Simulation summary

Formula; Symmetry; Method; Cell volume per atom [Å³/atom]
YSO; No. 64; MACE-MPA-0 (machine-learned potential); 17.2